| Formula | Space group | System | Functional | Remark | Result |
|---|---|---|---|---|---|
| Ru (0001), bare | - | reaction [CHO2]* + Hf(NMe2)4 → NMe2* + [CHO2]Hf(NMe2)3* (Hf(NMe2)4 = tetrakis(dimethylamido)hafnium) at a full inhibitor layer of HCOOH (bound by HCOOH → CHO2* + ½ H2; 7.6 per nm²), 1.57 nm² cell | r2SCAN+rVV10 | an inhibitor lifts off the surface, over an unknown barrier; includes a rearrangement of the surface | Hf–O distance of the forming or breaking bond in the activated complex 2.13 Å; Hf–N distance of the forming or breaking bond in the activated complex 2.77 Å; N–Ru distance of the forming or breaking bond in the activated complex 2.88 Å |
| P in place of one Si atom 5.1 Å below the Si-terminated C49-TiSi2(021) surface | - | axes a < c < b | r2SCAN+rVV10 on rescaled rev-vdW-DF2 geometries | the same calculation in rev-vdW-DF2 missed its lab check on pure metals; the real surface would probably be partly covered by its own adatoms | E_subst for P replacing Si, with μ(P) = E(PH₃, gas) − (3/2)E(H₂, gas) and μ(Si) = E(solid Si) per atom -0.28 eV |
| the gas-phase dissociative electron attachment e⁻ + SnCl2Br2 → SnClBr2⁻ + Cl | - | - | ωB97M-V//ωB97X-D3(BJ) | not checked against measurements | reaction threshold energy from thermochemistry at 0 K -0.53 eV |
| a-In–Ga–Zn–O with cation ratio In:Ga:Zn = 1:3:2 | - | Ga atom (bonded to 4 O; 3.56 Å from the defect) at an O vacancy holding one H (charge -1; as H on metal; the missing O was bonded to 1 In, 1 Ga and 1 Zn; nearest metals Zn at 1.5 Å, Ga at 1.6 Å, In at 2.4 Å, Ga at 3.1 Å and Zn at 3.3 Å) | DFT (r2SCAN) | not checked against measurements; a learned potential made the glass; the structure isn't a minimum in HSE06; metals trap two of the electrons, and in HSE06 such forms are almost never as stable as charge +1; without the cell's charged background, about 0.2 eV higher per unit of positive charge; with the core hole its sign may differ | initial-state Ga 1s core-level shift (CLS) from the mean Ga binding energy in the defect-free film 0.17 eV; Ga 1s binding energy shift without final-state effects, relative to the same atom in the absence of the defect 0.04 eV |
| Zn-site Hf with added H close to the a-Al₂O₃/a-InGaZn₄O₇ interface | - | 2.3 Å into the amorphous InGaZn4O7 from interface 1 | hybrid DFT (HSE06) | one site in one model; not checked against measurements | E_bind (> 0 if bound) relative to interstitial H 6.9 Å into amorphous InGaZn₄O₇, EF at VBM (a-InGaZn₄O₇) -0.72 eV; H binding energy relative to interstitial H 6.9 Å into a-InGaZn₄O₇, positive if bound, EF at midgap of a-InGaZn₄O₇ -0.72 eV; H binding energy relative to interstitial H 6.9 Å into a-InGaZn₄O₇, positive if bound, EF at the CBM of a-InGaZn₄O₇ -0.29 eV |
| amorphous In-Ga oxide (In:Ga = 1:1) | - | O atom (bonded to 1 In and 2 Ga at 1.86 to 2.18 Å), defect-free, quenched sample 4 | DFT (r2SCAN) | such values missed their lab check; a learned potential made the glass | ¹⁷O quadrupole coupling constant (C_Q) 6.64 MHz; η (EFG) 0.06 |
| gas-phase reaction Bi(vinyl)3 → Bi(vinyl)2 + vinyl | - | - | PBE0-D3(BJ) | - | Bi-C bond distance to the departing ligand in the reactant complex 2.235 Å; total Wiberg-Mayer bond order to the leaving ligand 0.91; compliance-based force constant of the bond that breaks 187 N/m; sum of Bader atomic charges over the leaving ligand in the reactant -0.34 e; ΔE_elec for dissociation into unrelaxed fragments 272 kJ/mol |
| bare, unpassivated (0001) surface of the α polymorph of Al₂O₃ | - | N atom (bonded to H and 2 C, and to Al of the surface) of intact adsorbed HNMe2, coverage 0.73 per nm² | r2SCAN+rVV10 | - | interatomic distance between bonded N and H atoms 1.02 Å; interatomic distance between bonded N and C atoms 1.48 Å; nitrogen–aluminum bond distance to the surface 1.96 Å; height above the topmost non-hydrogen atom of the adsorbate-free surface 2.3 Å |
| Nb-doped InGaZnO₄ (R3m, 6.25% of Zn sites, 7.7×10²⁰ cm⁻³) | - | crystal with Ga and Zn in separate layers, periodic array of neutral dopants, at the undoped r2SCAN lattice, no spin-orbit coupling | TASK on r2SCAN geometries | the same calculation in HSE06 missed its lab check; dopant states pin the Fermi level, so the carrier count is an estimate | calculated doping-induced band gap change between the host-like band edges 0.048 eV |
| gaseous Si(CH2SiMe3)Cl3 | - | name: trichloro(trimethylsilylmethyl)silane | r2SCAN-D4//ωB97X-D3(BJ) | not checked against measurements | vertical ionisation energy (VIE) 9.78 eV; adiabatic ionisation potential (AIP) 9.19 eV; anion VDE 2.62 eV |
| the reaction Al(Cp)* → Al* + (Cp)* on Al-terminated θ-CuAl2(001) precovered with 10.9 Al per nm² | - | 1.46 nm² cell | r2SCAN+rVV10//rev-vdW-DF2 | the same calculation in rev-vdW-DF2 missed its lab check on clean surfaces' barriers; it binds differently on the clean surface; the clean surface's value is doubtful | difference in gas-referenced transition-state energy between the covered and clean surfaces (covered − clean) -0.55 eV |
| zinc blende SiGe | - | pair made of a Si vacancy defect and B substituting for Ge, an ordered alloy, in its lowest form at each charge | DFT (r2SCAN) | not checked against measurements | relaxation volume ΔV_rel of the +1 charge state, Fermi energy at the valence band edge -19.2 Å^3; relaxation volume of the defect with charge +1, electron chemical potential at the CBM -22.0 Å^3; ∂E^f/∂ε_biax, (001) plane, tensile ε > 0, q = +1, EF = VBM 131 meV/%; strain sensitivity of the defect formation energy under [110] uniaxial tensile stress, signed minimum over orientations (q = +1, Fermi level at VBM) 15 meV/%; upper limit over orientations of the formation energy vs. tensile strain slope, uniaxial stress along [110], charge +1, Fermi energy at the valence band edge 112 meV/% |
| beta-Si3N4 | P63/m | Mn on Si's site, net spin 3 μB at charge 0 and 4 μB at charge -1 | hybrid DFT (HSE06) | from an extrapolated curve; such barriers missed their lab check, and real ones can be far lower | classical hole trapping barrier from configuration-coordinate potential energy curves, defect charge -1 before capture 0.19 eV |
| gaseous P(OMe) | - | name: methoxophosphorus | r2SCAN-D4//ωB97X-D3(BJ) | the singlet is spin-contaminated, so the true gap is probably about twice this | electronic energy difference (singlet minus triplet) 0.25 eV |
| one palladium atom on an unsupported hexagonal BN monolayer with a 21.8° tilt boundary of five- and seven-membered rings, with B-B bonds | - | - | RPBE on r2SCAN+rVV10 geometries | the same calculation in r2SCAN+rVV10 missed its lab check | binding energy at the global-minimum site with respect to the free atom, positive if bound 1.33 eV; ETS − E_free atom for penetration through the sheet 2.45 eV; ΔE at the most stable site, relative to an adatom on the defect-free sheet -0.86 eV; transition-state energy for passing through the sheet, relative to an adatom on the pristine sheet 2.93 eV |
| Heusler LiNi₂Sn | - | - | DFT-PBEsol | not checked against measurements; the lattice has imaginary phonons at 295 K in one or more functionals | combined area of the spin-up and spin-down Fermi surfaces 42.3 Å⁻²; mean Fermi velocity vF 6.21 ×10⁵ m/s; DOS at EF 0.577 states/(eV atom) |